Computed values

r2SCAN+rVV10//rev-vdW-DF2 run on reaction IrCl(CO)3* → Ir(CO)3* + Cl* on Si-terminated IrSi(011) (axes b < a < c) precovered with 7.6 CH3 per nm², 1.57 nm² cell (remark: the same calculation in rev-vdW-DF2 missed its lab check on clean surfaces' barriers; the saddle has no imaginary mode on a rigid slab; the surface itself rearranges; the layer rearranges into a higher form than its reference, and a lower one may exist) finished: transition-state energy referenced to the vapour-phase reactant = 0.08 eV
r2SCAN+rVV10 run on α-cristobalite SiO2(101) slab with 4.9 single Si–OH groups per square nanometer of surface, reaction O-H* + BEt3 → O-BEt2* + C2H6 (first ligand exchange), 1.63 nm² cell (remark: this method missed its lab check on barriers) finished: E_act (adsorbed reactants → TS) = 0.97 eV, barrier height measured from the separated reactants = 0.40 eV, E_a,rev (from adsorbed products) = 2.32 eV, effective activation barrier E_eff (maximum height of any state above any preceding state, desorption included) = 0.97 eV
r2SCAN+rVV10 run on Hf2Si2O5N2 with an amorphous structure, reaction Hf-O + H2 → Hf-H + H-O of one molecule with one Hf-O bond, at one 2.21 Å bond picked for a low transition state, with the attacked Hf bonded to 6 O, and the leaving O to 3 Hf at angles of 99° and 137° to the bond, in the product (remark: a learned potential made the glass; other bonds change too; the attacked bond doesn't fully break) finished: distance of the departing oxygen atom from the attacked hafnium atom = 2.38 Å, distance between the attacked Hf and the attacking H of the molecule = 2.08 Å, distance between the molecule's attacking and transferred hydrogen atoms = 3.55 Å, distance of the transferred hydrogen atom from the leaving oxygen atom = 0.97 Å
r2SCAN+rVV10 on rev-vdW-DF2 geometries run on bare α-Al2O3(0001), ordered monolayer of the carboxylic acid C8H8O2 (R-COOH → RCOO* + H*, R = benzyl, H* on a surface anion), 3.41 molecules per nm², 2 per cell (remark: this kind of calculation missed its lab check; such changes were mostly too negative) finished: vacuum level shift ΔE_vac on coating, excluding band bending = -1.18 eV
r²SCAN run on HfSiO4 in I41/amd, P on O's site finished: nearest-neighbor P-O distance (charge state +7) = 1.50 Å, off-center distance of the P dopant, charge state +7 = 1.46 Å
LAK on r2SCAN+rVV10 geometries run on 2H-WSe2 (space group P63/mmc) with O replacing 1% of the Se atoms (3.2×10²⁰ cm⁻³), bulk layered crystal, periodic array of neutral dopants, at the undoped r2SCAN+rVV10 lattice, no spin-orbit coupling (remark: not checked against measurements) finished: energy of the conduction valley at 0.25 of the way from K to H relative to the band edge in the undoped host = 0.261 eV, doping-induced change in the energy of the electron valley at 0.25 along the K→H line above the conduction band edge = -0.022 eV, E_VBM − E_v(K) in the undoped host = 0.222 eV, doping-induced change in the depth of the K valence valley below the VBM = 0.032 eV
r2SCAN+rVV10 run on pristine Au(111), band of the antisymmetric deformation of CH3 bonded to Si (mixed with the umbrella of CH3 bonded to N; 7 modes per cell) at the reacting site after the step SiMe3(NMe2) → SiMe3* + NMe2*, 1.2 nm² cell (remark: such values missed their lab check in r2SCAN+rVV10; the real surface's full reconstruction is left out; the product may have lower forms) finished: ω_harm (lowest mode of the band) = 1412 cm-1, highest harmonic frequency in the band = 1444 cm-1
HSE06 run on wurtzite AlN in P63mc, Fe on Al's site, charge 0, spin 5/2, about C3v symmetry, nucleus: N with 3 Al at 1.88 to 1.89 Å and 1 Fe at 1.95 Å, 1.95 Å from the atom with the most spin, mean of 3 alike finished: p-projected spin magnetization within the atom's PAW sphere = 0.104 electrons
r2SCAN+rVV10 run on Mg_4 cluster on the clean m-HfO2(-111) surface, unreacted with the surface (remark: this method missed its lab check; the flat form isn't level) finished: ΔE(upright or heaped − flat-lying) = 0.28 eV
HSE06 run on zinc-blende ZnS in F-43m, Ba on Zn's site finished: nearest-neighbor Ba-S distance (charge state +2) = 2.91 Å, off-center distance of the Ba dopant, charge state +2 = 1.08 Å, nearest-neighbor Ba-S distance (charge state +1) = 2.80 Å, off-center distance of the Ba dopant, charge state +1 = 0.93 Å, nearest-neighbor Ba-S distance (charge state 0) = 2.77 Å, off-center distance of the Ba dopant, charge state 0 = 0.48 Å
HSE06 run on BN in F-43m, O on N's site next to interstitial H, charge +1, spin 1/2, about C3v symmetry, nucleus: B with 4 N at 1.55 to 1.59 Å, 2.68 Å from the atom with the most spin, mean of 6 alike (remark: this charge is never the stable one) finished: ¹¹B nuclear quadrupole coupling eQV_zz/h = -0.28 MHz, nuclear quadrupole coupling asymmetry η = 0.78, spin density integrated over the atom's Voronoi cell = 0.003 electrons, PAW-sphere s spin population of the atom = 0.001 electrons, p-projected spin magnetization within the atom's PAW sphere = 0.001 electrons
r²SCAN run on Ga dangling bond with three N back-bonds plus an added H atom near the interface between SiO2 and GaN(1-100), 0.7 Å into the GaN from interface 2 (remark: one site in one model; a lower structure may be missing; not checked against measurements) finished: ΔE(passivation) with H2 molecules as the source or sink of atoms, for ε_F at midgap in GaN (negative values exothermic) = 0.07 eV
binary-encounter-Bethe (BEB) theory on G0W0 levels//ωB97X-D3(BJ) run on gaseous TeH(OtBu), name: (tert-butoxo)hydridotellurium (remark: not checked against measurements) finished: rate coefficient for ionization by electron impact (Maxwell–Boltzmann distribution, k_BT_e = 2 eV) = 7.9e-16 m³/s, rate coefficient for ionization by electron impact (Maxwell–Boltzmann distribution, k_BT_e = 3 eV) = 5.2e-15 m³/s, rate coefficient for ionization by electron impact (Maxwell–Boltzmann distribution, k_BT_e = 5 eV) = 3e-14 m³/s, rate coefficient for ionization by electron impact (Maxwell–Boltzmann distribution, k_BT_e = 10 eV) = 1.4e-13 m³/s
r²SCAN run on Mg-doped tetragonal (P42/nmc) Hf0.5Zr0.5O2 with Mg on 6.25% of cation sites and compensating vacancies on 3.12% of O sites, clamped to the polar phase's (001) plane at -2% biaxial strain, in its own lowest orientation, one quasi-random Hf15Zr15Mg2O62 cell (remark: the same calculation in r2SCAN+rVV10 missed its lab check) finished: relative energy (polar Pca2_1 film = 0) = -3.8 meV per formula unit
RPBE on r2SCAN geometries run on titanium disilicide in No. 70, dissolved Sc, rich limits set by the pure elements or spontaneous vacancies, ignoring other compounds (remark: the same calculation in r2SCAN missed its lab check; this route is in doubt) finished: Q (V_Ti mechanism, equilibrium, Ti-rich, from the most stable site) = 7.81 eV, activation energy for Ti-vacancy-mediated diffusion at equilibrium under Si-rich conditions, referenced to the most stable site = 5.83 eV
LAK with a full core hole on r2SCAN geometries run on a-In–Ga–Zn–O with cation ratio In:Ga:Zn = 1:1:4, O atom (neighbours Ga at 1.89 Å (which has 4 O), Zn at 1.95 Å (4 O), Zn at 2.12 Å (5 O), Zn at 2.17 Å (4 O)), defect-free, quenched sample 5, 1 eV broadening, energy scale calibrated to ZnO's measured peak (remark: not checked against measurements; a learned potential made the glass) finished: O K-edge XANES peak height (absolute cross section, peak 1 of 2) = 1.16 Mb, O K-edge XANES peak height (absolute cross section, 2nd of 2 peaks) = 1.12 Mb
DD-PBE0 on HSE06 geometries run on wurtzite gallium nitride in No. 186, Fe–F complex (Fe_Ga–F_N), charge +1, spin 2, about Cs symmetry, nucleus: Fe with 3 N at 1.94 to 1.95 Å, part of the defect and with the most spin finished: spin density integrated over the atom's Voronoi cell = 3.598 electrons
PBE0-D3(BJ)/SMD//B3LYP-D4 run on the aqueous cleavage of the Si-Ge bond of SiH2(GeH3)-GeH3 (a cluster model of SiGe) by HF, 2 further explicit waters, etchant at 1 mol/L, associative path (remark: this method missed its lab check) finished: reactant-complex free energy at 25 °C, referenced to the free reactants = 27.1 kJ mol⁻¹, Gibbs free energy of the first transition state (Si-F bond formation and 2 H transfers) relative to the separated reactants at 25 °C = 107.5 kJ mol⁻¹, free energy ΔG of the reaction intermediate referenced to infinitely separated reactants (adduct, 25 °C) = 97.9 kJ mol⁻¹, Gibbs free energy of TS2 (Si–Ge bond cleavage with H transfer) relative to the separated reactants at 25 °C = 107.2 kJ mol⁻¹, ΔG(separated reactants → product complex) at 25 °C = -14.3 kJ mol⁻¹
optB88-vdW//rev-vdW-DF2 run on atomic H adsorbed on Ru(10-15) precovered with 1.2 dmbd per nm², 1.69 nm² cell, dmbd: 2,3-dimethylbutadiene (remark: the same calculation in rev-vdW-DF2 missed its lab check on clean surfaces; the clean surface's cell may differ in width) finished: E_ads − E_ads(clean surface), positive if weaker = -0.04 eV
r²SCAN run on tetragonal strontium titanate in No. 140, Mg–Al complex (Mg_Ti–Al_Ti), charge -1 finished: Bader partial charge q on one oxygen atom lying 1.0 Å from the defect center = -0.84 e, Bader atomic charge of a single oxygen atom located 2.5 Å from the centre of the defect, ranked 3rd highest by value of 3 types at that distance = -1.46 e, QTAIM charge on one O atom 2.5 Å away from the defect center (2nd highest of the 3 different values there) = -1.35 e, Bader atomic charge of a single oxygen atom located 2.5 Å from the centre of the defect, ranked highest by value of 3 types at that distance = -0.85 e, Bader partial charge q on one oxygen atom lying 2.7 Å from the defect center = -1.35 e, O Bader charge averaged over 2 atoms of the type with the lower signed value among 2 types 2.8 Å from the defect center = -1.40 e
r2SCAN with a full core hole run on a-In–Ga–Zn–O with cation ratio In:Ga:Zn = 2:1:2, O atom (neighbours Ga at 1.89 Å (which has 5 O), Zn at 2.07 Å (3 O), Zn at 2.07 Å (4 O), Zn at 2.12 Å (5 O), Zn at 2.32 Å (4 O); 3.16 Å from the defect) at an O vacancy (charge 0; the missing O was bonded to 1 Ga and 3 Zn; nearest metals Zn at 1.2 Å, Ga at 1.9 Å, Zn at 2.3 Å, Zn at 2.6 Å and Zn at 3.6 Å), 1 eV broadening, energy scale calibrated to ZnO's measured peak (remark: not checked against measurements; a learned potential made the glass) finished: O K-edge XANES peak height (absolute cross section, peak 1 of 2) = 1.34 Mb, O K-edge XANES peak height (absolute cross section, 2nd of 2 peaks) = 0.76 Mb
LAK on r2SCAN geometries run on non-crystalline In-Ga oxide of metal composition In:Ga = 1:1, O atom (bonded to 1 In and 2 Ga; 3.28 Å from the defect) at an O vacancy with one H 3.3 Å away (charge -1; as H on metal; the missing O was bonded to 1 In and 2 Ga; the metals nearest to the vacant site are In at 1.5 Å, Ga at 1.7 Å, Ga at 2.7 Å, Ga at 3.5 Å and In at 3.7 Å) (remark: such values missed their lab check; a learned potential made the glass; metals trap two of the electrons, and in HSE06 such forms are almost never as stable as charge +1) finished: C_Q(¹⁷O) = 4.82 MHz
RPBE on r2SCAN+rVV10 geometries run on zero-bias MIM junction of FE Hf0.5Zr0.5O2(001) (Pca2_1) with V(110) on both sides, 8 cation planes thick, ordered alloy, bcc V strained to fit the film, abrupt single-domain model, polarization counted from cubic fluorite (remark: not checked against measurements) finished: internal electric field along the film normal (positive along the polarization) = -2.2 MV/cm
r2SCAN + T-matrix and Boltzmann transport run on 4H-SiC in P63mc, Ag on Si's site, 4H polytype, hexagonal (h) Si site, charge -1, 2 unpaired electrons, no free-carrier scattering, averaged over directions (remark: this method missed its lab check on dopants that give free carriers; the defect's scattering is probably a little low; leaves out scattering by the defect's spin or reorientation; may not be converged in the phonon mesh; rough, as it's largely extrapolated to long waves; rough, as its electronic state depends on the k-points; the force constants are rough; sensitive to a small gap between the defect's levels) finished: κ_lat(300 K) at a defect concentration of 1×10²¹ cm⁻³ = 33.3 W m-1 K-1
harmonic transition-state theory on optB88-vdW//rev-vdW-DF2 run on the reaction Rh(CH2CHCH2)(CO)2* → Rh(CO)2* + CH2CHCH2* on Al/Rh-terminated RhAl(110) precovered with 15.8 Rh per nm², 1.01 nm² cell (remark: the same calculation in rev-vdW-DF2 missed its lab check on clean surfaces' barriers; the saddle is mainly another motion than the bond's breaking; may be too fast, as any rise to the separated fragments isn't counted) finished: log10 of the reactive sticking probability at 300 °C = 0.0
r²SCAN run on amorphous Ga-Zn oxide (Ga:Zn = 2:1), Zn atom (bonded to 3 O; to 4 O without the defect; 2.09 Å from the defect) at an O vacancy with one H 3.4 Å away (charge +1; as H on metal; the missing O was bonded to 2 Ga and 1 Zn; the metals nearest to the vacant site are Ga at 1.7 Å, Ga at 2.0 Å, Zn at 2.1 Å, Ga at 3.3 Å and Zn at 3.4 Å) (remark: not checked against measurements; a learned potential made the glass; without the cell's charged background, about 0.2 eV higher per unit of positive charge; with the core hole its sign may differ) finished: Zn 1s binding energy shift in the initial-state approximation, relative to the Zn mean in the pristine film = 1.03 eV, Zn 1s BE shift (initial state only, same atom, defective minus pristine) = 0.78 eV
G0W0@ωB97X-D3(BJ)//ωB97X-D3(BJ) run on gaseous Ru(PF3)3, name: tris(trifluorophosphine)ruthenium (remark: not checked against measurements; a ground state's spin is unsure) finished: BE of occupied level 7 (levels counted from the highest, degeneracies grouped) = 15.8 eV, BE of occupied level 8 (levels counted from the highest, degeneracies grouped) = 16.1 eV, BE of occupied level 9 (levels counted from the highest, degeneracies grouped) = 16.6 eV, BE of occupied level 10 (levels counted from the highest, degeneracies grouped) = 17.3 eV, BE of occupied level 11 (levels counted from the highest, degeneracies grouped) = 17.7 eV, BE of occupied level 12 (levels counted from the highest, degeneracies grouped) = 18.4 eV
HSE06 on r2SCAN geometries run on non-crystalline In-Zn oxide of metal composition In:Zn = 2:1, O atom (bonded to 3 In; 2.09 Å from the defect) at interstitial H (charge -1; as a hydroxyl; nearest metals In at 2.4 Å, In at 2.7 Å, In at 2.7 Å, In at 3.3 Å and In at 3.4 Å) (remark: such values missed their lab check; a learned potential made the glass; it may ionize in a larger cell; metals trap two of the electrons, and in HSE06 such forms are almost never as stable as charge +1) finished: C_Q(¹⁷O) = 5.00 MHz
r2SCAN+rVV10 run on one Sc atom on free-standing monolayer 1T-PtS2 with one S vacancy in the upper face (remark: this method missed its lab check) finished: E_TS (through-sheet penetration, free atom = 0) = -4.28 eV, transition-state energy for passing through the sheet, relative to bulk Sc = -0.08 eV, ΔE_TS for passing through the sheet (ref. adatom on pristine sheet) = 0.32 eV
r²SCAN run on glassy InGaZnO4, Ga atom (bonded to 4 O; 2.21 Å from the defect) at an O vacancy with one H 3.4 Å away (charge -1; as H on metal; the missing O was bonded to 3 In and 1 Ga; the metals nearest to the vacant site are Ga at 1.5 Å, Zn at 1.9 Å, Ga at 2.2 Å, Zn at 3.2 Å and Ga at 3.3 Å) (remark: not checked against measurements; a learned potential made the glass; metals trap two of the electrons, and in HSE06 such forms are almost never as stable as charge +1; without the cell's charged background, about 0.2 eV higher per unit of positive charge; with the core hole its sign may differ) finished: Ga 1s binding energy shift in the initial-state approximation, relative to the Ga mean in the pristine film = 0.06 eV, Ga 1s BE shift (initial state only, same atom, defective minus pristine) = -0.03 eV
HISS run on vacancy on the Si site near the interface of the HfO2/SiO2 layers on Si(110), 6.5 Å into the Si from interface 1, the upper (110) face of Si against SiO2, at a site bonded to 4 Si (remark: one site in one model; a nearby site is lower; a lower state of another sort isn't counted; a broken-symmetry spin state; the same calculation in HSE06 missed its lab check) finished: effective U for charge state +1 = 0.39 eV, effective U for charge state 0 = 0.81 eV, effective U for charge state -1 = 0.29 eV
RPBE on r2SCAN geometries run on molybdenum monocarbide in No. 187, Bi diffusing by the vacancy mechanism, on C's site, paired with a vacancy of C (remark: not checked against measurements; activation energies built on it missed their lab check) finished: migration barrier within the (001) plane = 3.53 eV, upper limit on the migration energy for diffusion in all three dimensions = 4.45 eV, peak energy of the highest impurity–vacancy exchange step, measured from the most strongly bound impurity–vacancy pair = 3.53 eV